Calculated properties

Compound, Theory, Remark, Result
melt-quenched amorphous 68.4HfO2·15.1Nb2O5·9.2Al2O3·7.2La2O3, r2SCAN+rVV10, a learned potential made the glass, phonon heat capacity C_v(100 K) in the harmonic approximation 0.140 J g⁻¹ K⁻¹; phonon heat capacity C_v(150 K) in the harmonic approximation 0.209 J g⁻¹ K⁻¹; phonon heat capacity C_v(200 K) in the harmonic approximation 0.264 J g⁻¹ K⁻¹; phonon heat capacity C_v(250 K) in the harmonic approximation 0.306 J g⁻¹ K⁻¹; phonon heat capacity C_v(300 K) in the harmonic approximation 0.337 J g⁻¹ K⁻¹; phonon heat capacity C_v(400 K) in the harmonic approximation 0.377 J g⁻¹ K⁻¹
amorphous Ga95Mg5 oxide, r2SCAN+rVV10, a learned potential made the glass, phonon heat capacity C_v(500 K) in the harmonic approximation 0.598 J g⁻¹ K⁻¹; phonon heat capacity C_v(600 K) in the harmonic approximation 0.620 J g⁻¹ K⁻¹